DFT-HSE06 gives SrCaBiTaO6 (R3) a computed smallest direct gap of 4.35 eV and a computed band gap in the presence of spin-orbit coupling of 3.73 eV.
r2SCAN+rVV10 predicts that Nb3I6F (No. 64) has an E_f of -0.94 eV atom⁻¹.
DFT-r2SCAN predicts that the (11-23) surface of Al3ReO6 (R-3) has a specific surface energy of 1.71 J/m2.
DFT-r2SCAN gives Fe7Pd3 (No. 2) a largest atom-resolved magnetic moment of 3.13 Bohr magnetons, a μ_0M of 1.89 T, an absolute spin polarisation at the Fermi level of 64 % and an energy change from FM to the most stable non-FM ordering of 26 meV per magnetic atom.
DFT-r2SCAN predicts that TlPr23As8O48 (No. 1) has an atomic volume of 16.0 Å³/atom.
DFT-r2SCAN gives the (110) surface of ZrAl2Sn (I4/mmm) a specific surface energy of 1.02 J/m2.
DFT-HSE06 predicts that CaZn(NH2)2F2 (No. 63) has a computed bandgap of 5.04 eV.
DFT-r2SCAN gives Mn5Co2Rh2Au4Si (No. 65) an atomic volume of 14.4 Å³/atom.
DFT-HSE06 predicts that Sr14Ti15SnO45 (No. 75) (non-spin-polarized) has an E_f of -3.21 eV atom⁻¹.
r2SCAN+rVV10 predicts that MgAl2CS2 (P-3m1) has an atomic volume of 15.6 Å³/atom.
r2SCAN+D4 gives Ti2Sb3S4 (No. 2) an E_f of -0.99 eV atom⁻¹.
DFT-r2SCAN gives ReGaSi (No. 43) an E_f of -0.19 eV atom⁻¹.